DFT results

am-InGaZnO4, Ga atom (bonded to 5 O; 3.18 Å from the defect) at interstitial H (charge -1; as H on metal; nearest metals Ga at 1.6 Å, Zn at 2.9 Å, Ga at 3.2 Å, In at 3.2 Å and Ga at 3.3 Å) by HSE06 on r2SCAN geometries (remark: such values missed their lab check; a learned potential made the glass; usually not the lowest form at this charge) -> quadrupole coupling C_Q of ⁷¹Ga -20.8 MHz
a-InGaZnO (In:Ga:Zn = 1:2:1), Ga atom (bonded to 4 O; 3.85 Å from the defect) at an O vacancy (charge 0; the missing O was bonded to 1 In, 2 Ga and 1 Zn; nearest metals Ga at 1.6 Å, In at 1.7 Å, Ga at 2.1 Å, Zn at 2.5 Å and Zn at 3.6 Å) by HSE06 on r2SCAN geometries (remark: such values missed their lab check; a learned potential made the glass) -> quadrupole coupling C_Q of ⁷¹Ga -9.0 MHz
am-Ga2O3, Ga atom (bonded to 4 O at 1.84 to 1.86 Å), no defects, quench #4 by r2SCAN meta-GGA (remark: such values missed their lab check; a learned potential made the glass) -> quadrupole coupling C_Q of ⁷¹Ga 13.2 MHz, field-gradient asymmetry η 0.62
amorphous In-Ga-Zn oxide (In:Ga:Zn = 1:4:1), Ga atom (bonded to 4 O; 2.27 Å from the defect) at interstitial H (charge +1; as a hydroxyl; nearest metals Ga at 2.3 Å, Zn at 2.5 Å, Ga at 2.5 Å, Ga at 2.5 Å and Zn at 2.8 Å) by HSE06 on r2SCAN geometries (remark: such values missed their lab check; a learned potential made the glass) -> quadrupole coupling C_Q of ⁷¹Ga 25.2 MHz
a-InGaZnO (In:Ga:Zn = 5:1:3), Ga atom (bonded to 5 O; to 4 O without the defect; 3.36 Å from the defect) at an O vacancy holding one H (charge -1; as H on metal; the missing O was bonded to 2 In, 1 Ga and 1 Zn; nearest metals In at 1.8 Å, In at 1.9 Å, In at 2.7 Å, In at 3.3 Å and Ga at 3.6 Å) by LAK on r2SCAN geometries (remark: such values missed their lab check; a learned potential made the glass; it may ionize in a larger cell; metals trap two of the electrons, and in HSE06 such forms are almost never as stable as charge +1) -> quadrupole coupling C_Q of ⁷¹Ga 11.1 MHz
amorphous In-Ga-Zn oxide (In:Ga:Zn = 1:3:2), Ga atom (bonded to 4 O; 3.72 Å from the defect) at interstitial H (charge -1; as a hydroxyl; nearest metals Ga at 2.4 Å, Zn at 2.6 Å, In at 2.9 Å, Zn at 3.0 Å and Zn at 3.0 Å) by LAK on r2SCAN geometries (remark: such values missed their lab check; a learned potential made the glass; metals trap two of the electrons, and in HSE06 such forms are almost never as stable as charge +1; includes a lasting rearrangement of the glass) -> quadrupole coupling C_Q of ⁷¹Ga 27.3 MHz
amorphous ternary oxide containing gallium and zinc in a mole ratio of 2 to 1, Ga atom (bonded to 6 O; 2.93 Å from the defect) at interstitial H (charge -1; as a hydroxyl; nearest metals Zn at 2.4 Å, Zn at 2.5 Å, Zn at 2.6 Å, Zn at 2.8 Å and Ga at 2.8 Å) by LAK on r2SCAN geometries (remark: such values missed their lab check; a learned potential made the glass; metals trap two of the electrons, and in HSE06 such forms are almost never as stable as charge +1; includes a lasting rearrangement of the glass) -> quadrupole coupling C_Q of ⁷¹Ga -14.3 MHz
amorphous In-Ga oxide (In:Ga = 2:1), Ga atom (bonded to 5 O; 3.85 Å from the defect) at interstitial H (charge +1; as a hydroxyl; nearest metals In at 2.5 Å, In at 2.6 Å, Ga at 2.6 Å, In at 2.6 Å and In at 2.7 Å) by LAK on r2SCAN geometries (remark: such values missed their lab check; a learned potential made the glass) -> quadrupole coupling C_Q of ⁷¹Ga -7.9 MHz
a-InGaZnO (In:Ga:Zn = 2:1:1), Ga atom (bonded to 4 O; 2.74 Å from the defect) at an O vacancy holding one H (charge +1; as H on metal; the missing O was bonded to 1 In and 2 Ga; nearest metals In at 1.9 Å, Ga at 2.4 Å, Ga at 2.7 Å, Zn at 3.2 Å and Zn at 3.3 Å) by HSE06 on r2SCAN geometries (remark: such values missed their lab check; a learned potential made the glass; the sign means little, as η is near 1) -> quadrupole coupling C_Q of ⁷¹Ga 19.5 MHz
amorphous In-Ga-Zn oxide (In:Ga:Zn = 2:3:1), Ga atom (bonded to 4 O; 3.02 Å from the defect) at an O vacancy (charge +2; the missing O was bonded to 1 In, 2 Ga and 1 Zn; nearest metals Ga at 1.9 Å, Ga at 2.2 Å, Zn at 2.3 Å, In at 2.7 Å and Ga at 3.0 Å) by HSE06 on r2SCAN geometries (remark: such values missed their lab check; a learned potential made the glass; the sign means little, as η is near 1) -> quadrupole coupling C_Q of ⁷¹Ga 15.7 MHz
amorphous Ga-Zn oxide (Ga:Zn = 1:2), Ga atom (bonded to 5 O; 3.46 Å from the defect) at interstitial H (charge -1; as a hydroxyl; nearest metals Ga at 2.3 Å, Zn at 2.4 Å, Ga at 2.7 Å, Ga at 2.8 Å and Zn at 2.9 Å) by HSE06 on r2SCAN geometries (remark: such values missed their lab check; a learned potential made the glass; metals trap two of the electrons, and in HSE06 such forms are almost never as stable as charge +1) -> quadrupole coupling C_Q of ⁷¹Ga -10.1 MHz
a-InGaZnO (In:Ga:Zn = 2:2:1), Ga atom (bonded to 5 O; 2.70 Å from the defect) at interstitial H (charge -1; as a hydroxyl; nearest metals Ga at 2.3 Å, In at 2.6 Å, In at 2.7 Å, Ga at 2.7 Å and In at 2.9 Å) by r2SCAN meta-GGA (remark: such values missed their lab check; a learned potential made the glass; the structure isn't a minimum in HSE06; metals trap two of the electrons, and in HSE06 such forms are almost never as stable as charge +1) -> quadrupole coupling C_Q of ⁷¹Ga 13.1 MHz, field-gradient asymmetry η 0.56
amorphous In-Ga-Zn oxide (In:Ga:Zn = 1:1:2), Ga atom (bonded to 4 O at 1.81 to 1.87 Å), defect-free, quenched sample 4 by r2SCAN meta-GGA (remark: such values missed their lab check; a learned potential made the glass) -> quadrupole coupling C_Q of ⁷¹Ga -9.5 MHz, field-gradient asymmetry η 0.30
amorphous In-Ga-Zn oxide (In:Ga:Zn = 1:3:6), Ga atom (bonded to 4 O; 3.99 Å from the defect) at interstitial H (charge +1; as a hydroxyl; nearest metals Zn at 2.5 Å, Zn at 2.5 Å, Zn at 2.5 Å, In at 2.6 Å and Zn at 3.1 Å) by LAK on r2SCAN geometries (remark: such values missed their lab check; a learned potential made the glass; the sign means little, as η is near 1) -> quadrupole coupling C_Q of ⁷¹Ga -18.0 MHz
amorphous Ga-Zn oxide (Ga:Zn = 5:1), Ga atom (bonded to 4 O at 1.79 to 1.89 Å) (the lower in coupling of 2 such), defect-free, quenched sample 2 by HSE06 on r2SCAN geometries (remark: such values missed their lab check; a learned potential made the glass) -> quadrupole coupling C_Q of ⁷¹Ga 11.4 MHz
a-InGaZnO (In:Ga:Zn = 4:2:3), Ga atom (bonded to 4 O at 1.81 to 1.90 Å), no defects, quench #6 by r2SCAN with semicore states (remark: such values missed their lab check; a learned potential made the glass; the sign means little, as η is near 1) -> quadrupole coupling C_Q of ⁷¹Ga -21.0 MHz